First-principles data

BaAu10Al2 [Fmmm, #69]; DFT-r2SCAN; Re(ε) at 633 nm -15; imaginary part of the dielectric function at 633 nm 22
Hf2TiC3 [P-3m1, #164]; DFT-r2SCAN; Re(ε) at 633 nm 4.1; imaginary part of the dielectric function at 633 nm 15
Nb2RuPd6 [C2/m, #12]; DFT-r2SCAN; Re(ε) at 633 nm 2.1; imaginary part of the dielectric function at 633 nm 33
Yb2MnS4 thiospinel; DFT-r2SCAN; Re(ε) at 633 nm 3.7; imaginary part of the dielectric function at 633 nm 2.2
LaYAlSi [Amm2, #38]; DFT-r2SCAN; Re(ε) at 633 nm 5.7; imaginary part of the dielectric function at 633 nm 16
PbLaPaO2 [I4mm]; DFT-r2SCAN; Re(ε) at 633 nm 6.6; imaginary part of the dielectric function at 633 nm 9.8
Ta2Co3Ni3 [Pmmm, #47]; DFT-r2SCAN; Re(ε) at 633 nm 15; imaginary part of the dielectric function at 633 nm 45
V6MnGa [Pm-3, #200]; DFT-r2SCAN; Re(ε) at 633 nm -8.0; imaginary part of the dielectric function at 633 nm 30